{"formula": "HfO2", "sg": "Pca2_1", "case": "defect pair of a Mg atom occupying a Hf lattice site and a Ta atom occupying a Hf lattice site", "xc": "HSE06", "remark": "the host may rearrange around Mg_Hf–Ta_Hf(+2); a lower state of Mg_Hf–Ta_Hf(+2) may be missing; the host may rearrange around Mg_Hf(+1)", "complex binding energy (Fermi level at the host's own trapped hole's level, positive if bound) [eV]": 0.52}
{"formula": "α-Al2O3", "sg": "R-3c", "case": "Mg on Al's site next to interstitial Cu", "xc": "HSE06", "remark": "the host may rearrange around Mg_Al–Cu_i(-2); Mg_Al–Cu_i can rearrange into a lower defect; the host may rearrange around Cu_i(-1)", "complex binding energy (Fermi energy at the conduction band edge, positive if bound) [eV]": -0.09}
{"formula": "m-ZrO2", "case": "defect pair of a Cl atom occupying an O lattice site and an Y atom occupying a Zr lattice site", "xc": "r2SCAN", "remark": "the host may rearrange around Cl_O–Y_Zr(+2); the host may rearrange around Cl_O(+3)", "complex binding energy (Cl_O^{3+} + Y_Zr^{-} -> (Cl_O-Y_Zr)^{2+}, positive if bound) [eV]": 0.84}
{"formula": "ordered Hf0.5Zr0.5O2", "sg": "Pc", "case": "defect pair of an Al atom occupying a Zr lattice site and a Si atom occupying a Hf lattice site, ordered alloy", "xc": "r2SCAN", "remark": "some electrons of Al_Zr–Si_Hf(-2) may be the host's own", "complex binding energy (Al_Zr^{-} + Si_Hf^{-} -> (Al_Zr-Si_Hf)^{2-}, positive if bound) [eV]": 0.24}
{"formula": "GaN", "case": "defect pair of a Be atom occupying a Ga lattice site and H at an interstitial site", "xc": "HSE06", "complex binding energy (Be_Ga^{-} + H_i^{+} -> (Be_Ga-H_i)^{0}, positive if bound) [eV]": 1.82}